Calculated properties

Pca2_1 HfO₂:Ta with 12.5% Ta and 3.12% charge-compensating vacancies, both on the cation sublattice, no applied stress, random alloy modelled by one Hf₂₇Ta₄O₆₄ SQS, single-domain, axis convention: 1 the longest axis, 3 parallel to P on the fluorite-referenced branch by DFT (r2SCAN) (remark: not checked against measurements) => piezoelectric strain coefficient d33 -1.5 pm/V, piezoelectric strain coefficient d31 -5.4 pm/V, piezoelectric strain coefficient d32 -2.6 pm/V, piezoelectric strain coefficient d15 -3.4 pm/V, piezoelectric strain coefficient d24 5.2 pm/V, effective piezoelectric coefficient d33,f of a clamped film along c -3.64 pm/V
cubic Ge [Fd3̄m], Ge on an interstitial site at the Shockley partial with a 30° angle between Burgers vector and dislocation line, Burgers vector 1/6⟨112⟩, line along ⟨110⟩, glide plane (111), core structure: glide set, with its core atoms paired along the line, one defect per 16.1 Å of line by HSE06 on r2SCAN geometries (remark: the same calculation in r2SCAN missed its lab check in Si; an electronic state is unsure) => segregation energy to the dislocation with EF at VBM + 0.11 eV, sign chosen so that positive means attraction 1.17 eV, segregation energy to the dislocation with EF at VBM + 0.61 eV, sign chosen so that positive means attraction 1.63 eV
gas-phase silylation Ta((CH3)3CN)(N(CH3)2)3 + SiH4 → Ta((CH3)3CN)(N(CH3)2)2(SiH3) + HN(CH3)2 by r2SCAN-D4//ωB97X-D3(BJ) (remark: not checked against measurements) => ΔH_rxn at 298 K 78.3 kJ mol⁻¹
gas-phase reaction GeH3(NMe2) → GeH4 + MeN=CH2 by r2SCAN-D4//PBE0-D3(BJ) (remark: not checked against measurements) => enthalpy of reaction at 298 K 88.8 kJ mol⁻¹
pristine InP (110) facet, C atom (bonded to 2 O and C) of intact adsorbed acetic acid, at a coverage of 0.68/nm² by r2SCAN ΔSCF on r2SCAN+rVV10 geometries (remark: its lab check passed, but had no case like this; less sure, as electrons probably drifted into a level that the hole pulls down) => C 1s BE (vs. E_vac of the adsorbate-free surface, one-point calibration to experiment) 293.67 eV
chlorine interstitial (Cl_i) in amorphous In-Ga oxide with In:Ga = 3:1, at a site where it rests at charge -1 as a chloride ion, with Cl bonded to In at 2.47 Å, In at 2.64 Å, Ga at 2.69 Å, Fermi level at the conduction band minimum, against ½Cl2 by hybrid DFT (HSE06) (remark: a learned potential made the glass; not checked against measurements; one site in one model) => formation energy in charge state -1 0.47 eV
amorphous In-Ga oxide (In:Ga = 1:1), O atom (bonded to 1 In and 2 Ga; to 2 In and 2 Ga without the defect; 2.29 Å from the defect) at an O vacancy (charge 0; the missing O was bonded to 1 In and 2 Ga; nearest metals Ga at 1.6 Å, In at 1.6 Å, Ga at 2.7 Å, Ga at 3.0 Å and In at 3.2 Å) by HSE06 on r2SCAN geometries (remark: such values missed their lab check; a learned potential made the glass; the sign means little, as η is near 1) => ¹⁷O quadrupolar coupling constant C_Q -3.56 MHz
the gas-phase dissociative ionization e⁻ + Rh(SiH3)(CO)2 → Rh(CO)2 + SiH3⁺ + 2 e⁻ by r2SCAN-D4//ωB97X-D3(BJ) (remark: not checked against measurements) => 0 K thermochemical threshold energy 11.11 eV
O(2×1)/Mo(110) with threefold-hollow adsorption at θ_O = 0.5, O atom (bonded to C, and to 2 Mo of the surface) of intact adsorbed MeCHO, at a coverage of 0.89/nm² by r2SCAN on r2SCAN+rVV10 geometries => initial-state Bader charge of O (no core hole) -1.09 e, QTAIM charge of O in the presence of the core hole, including the hole's charge -0.72 e, Bader electrons gained by the adsorbate upon core-hole creation (overestimates the charge transfer) 0.68
amorphous Ga-Zn mixed oxide with a molar Ga-to-Zn ratio of 1:2, Zn atom (bonded to 4 O; 2.44 Å from the defect) at interstitial H (charge -1; as a hydroxyl; nearest metals Ga at 2.3 Å, Zn at 2.3 Å, Zn at 2.4 Å, Zn at 2.6 Å and Zn at 2.7 Å) by HSE06 on r2SCAN geometries (remark: such values missed their lab check; a learned potential made the glass; metals trap two of the electrons, and in HSE06 such forms are almost never as stable as charge +1; includes a lasting rearrangement of the glass; the sign means little, as η is near 1) => ⁶⁷Zn NQCC (C_Q) -28.5 MHz
gas-phase reaction CBr2 → CBr + Br by ωB97M(2)//PBE0-D3(BJ) => bond-breaking enthalpy at 298 K 261.9 kJ mol⁻¹
pristine W(110), one impact of a neutral 15 eV Ar atom, incidence along the surface normal, impact parameter 0.87 Å with respect to first-layer W and 0.84 Å with respect to W at 2.1 Å depth, surface temperature 0 K, depth counted downward from the top host atom by r2SCAN molecular dynamics (remark: one trajectory, not a mean) => nearest-neighbor distance of the projectile at t = 47.9 fs 2.16 Å, nearest-neighbor distance of the projectile at t = 59.5 fs 2.31 Å, nearest-neighbor distance of the projectile at t = 80 fs 2.97 Å, nearest-neighbor distance of the projectile at t = 89.8 fs 3.44 Å, nearest-neighbor distance of the projectile at t = 99.5 fs 3.82 Å, nearest-neighbor distance of the projectile at t = 118.8 fs 4.52 Å
Si, substitutional indium dopant complexed with interstitial carbon (In_Si–Cᵢ), charge 0, spin 1/2, about Cs symmetry, nucleus: C with 3 Si at 1.80 to 1.83 Å, part of the defect and with the most spin by r2SCAN on HSE06 geometries (remark: sensitive to the k-mesh; rough, as it's sensitive to the k-mesh; in a test radical the isotropic part was over 25% off the all-electron value) => isotropic ¹³C hyperfine coupling constant 97.1 MHz, dipolar part of the ¹³C hyperfine interaction, (A∥ − A_iso)/2 48.5 MHz
P substituting for Mo at the coincidence interface of tetragonal MoSi₂(110) with Ti-terminated TiN(111), solute occupying the most open Mo site, one per 0.71 nm², surface cells matched 4:9, rotated by 0.1°, TiN strained 0.9% and 0.6% by DFT (r2SCAN) (remark: not checked against measurements; an idealized interface, with no sites tried inside the TiN) => solute binding energy relative to a substitutional site in bulk MoSi₂, negative if bound -4.00 eV
amorphous InGaZnO4, O atom (bonded to 1 In, 2 Ga and 1 Zn; 3.23 Å from the defect) at an O vacancy holding one H (charge +1; as H on metal; the missing O was bonded to 1 In, 1 Ga and 2 Zn; nearest metals Ga at 2.0 Å, Zn at 2.2 Å, Zn at 2.4 Å, In at 3.0 Å and Ga at 3.1 Å) by HSE06 on r2SCAN geometries (remark: such values missed their lab check; a learned potential made the glass) => ¹⁷O quadrupolar coupling constant C_Q -2.74 MHz
amorphous-phase Ga₂O₃, Ga atom (neighbours O at 1.82, 1.86 and 1.93 Å; nearest metal Ga at 2.78 Å; 1.76 Å from the defect) with the most spin in its sphere at an O vacancy (charge +1; the missing O was bonded to 2 Ga; nearest metals Ga at 1.8 Å, Ga at 1.9 Å, Ga at 2.6 Å, Ga at 3.6 Å and Ga at 3.6 Å) by DFT (r2SCAN) (remark: a learned potential made the glass; the structure isn't a minimum in HSE06; this form is never the stable one in HSE06) => s-orbital spin population in the atom's PAW sphere 0.108 electrons, l = 1 projected spin population in the atom's PAW augmentation sphere 0.122 electrons, d-orbital spin population in the atom's PAW sphere 0.003 electrons
amorphous In-Ga-Zn oxide (In:Ga:Zn = 4:2:3), O vacancy (charge +1; the missing O was bonded to 3 In and 1 Zn; nearest metals Zn at 2.0 Å, In at 2.1 Å, In at 2.6 Å, In at 3.1 Å and Zn at 3.6 Å) by DFT (r2SCAN) (remark: not checked against measurements; a learned potential made the glass; it may ionize in a larger cell; this form is never the stable one in HSE06) => second-moment width √M2 of the full In, Ga and H ESR hyperfine envelope 270.4 mT, rms width of the whole ESR spectrum from In, Ga and H hyperfine coupling with the dominant nucleus omitted 49.6 mT, spin participation ratio (as a fraction of a cell of about 170 atoms) 0.084
La-doped HfO₂/SiO₂ gate stack on Si(001), model's 80 Si atoms bonded to four Si in the Si in a stack by PBEsol on HSE06 geometries (remark: atoms' shifts narrowly missed their lab check; one small model of the interface; the frozen core made Si's shifts 12% too large in test molecules) => mean initial-state Si 2p binding energy shift relative to the average in the Si interior -0.05 eV, initial-state Si 2p XPS shift (minimum, referenced to the average peak position inside the Si) -0.51 eV, highest Si 2p binding energy shift in the initial-state approximation, referenced to the average inside the silicon 0.17 eV
bixbyite In₂O₃, carbon-for-oxygen substitution complexed with a germanium-for-indium substitution (CO–GeIn), charge +3, C1 symmetry, atom: the defect's C, with 2 O and 1 Ge as neighbours by DFT (r2SCAN) => Einstein frequency along the stiffest axis (all other atoms fixed) 1181 cm-1, Einstein wavenumber along the intermediate principal axis (all other atoms fixed) 1105 cm-1, Einstein-oscillator wavenumber ν̃_E for one atom vibrating along its axis of smallest force constant in an otherwise rigid lattice 579 cm-1
near-interface O vacancy with 2 N substituting for 2 adjacent O in model 2 of a-SiO₂ on a-InGaZnO₄, a-InGaZnO₄ side of interface 1, d = 6.6 Å by DFT (r2SCAN) (remark: one site in one model; a nearby site is lower; a lower state of another sort isn't counted; a lower structure may be missing; includes a wider rearrangement of the stack; an unsure charge correction; not checked against measurements) => passivation reaction energy, atom exchange with N₂ and O₂ molecules, negative for an exothermic reaction, with the Fermi level at mid-gap of amorphous InGaZnO₄ 4.34 eV
gaseous TaCl2Br2⁻, triplet, anion of: dibromodichlorotantalum by ωB97M-V//ωB97X-D3(BJ) (remark: the singlet is spin-contaminated, so the true gap is probably about twice this) => E(singlet) − E(triplet) 0.26 eV
gaseous acetaldehyde (MeCHO), C atom (bonded to 3 H and C), isolated molecular species by r2SCAN ΔSCF on r2SCAN+rVV10 geometries => C 1s binding energy (referenced to the vacuum level, calibrated to one measured line) 291.47 eV, carbon 1s core-electron binding energy shift (ΔCEBE) from C bonded to 4 H in gaseous CH₄ 0.63 eV, initial-state part of BE(C 1s) − BE(1s of C bonded to 4 H in CH₄ gas) 0.97 eV, final-state effect on the C 1s core-electron binding energy shift from C bonded to 4 H in gaseous CH₄ -0.34 eV
pristine bixbyite Y₂O₃(111) surface, reaction Y(HCOO)3* + 3 H* (on O) → Y vacancy holding 3 H + Y(HCOO)3(g) at a top Y atom (originally bonded to 5 O), 1.94 nm² surface cell by r2SCAN+rVV10 (remark: not checked against measurements; a state may be metastable) => E_des of the etch product 6.04 eV
Si-Ge bond oxidation in an aqueous medium with Cl₂ as the oxidizing agent (SiGe represented by a Si(GeH₃)(OH)₂-GeH₃ cluster), single-step oxidation in 1 M etchant, 3 extra water molecules treated explicitly by ωB97M-V/SMD//B3LYP-D4 (remark: this method missed its lab check) => electronic energy change on forming the reactant complex from the isolated reactants -47.0 kJ mol⁻¹, electronic energy of the transition state relative to the separated reactants (Si-Cl forms, Ge-Cl forms, Si-Ge breaks and Cl-Cl breaks) 11.9 kJ/mol, electronic energy ΔE of the product complex referenced to the free reactants -438.2 kJ mol⁻¹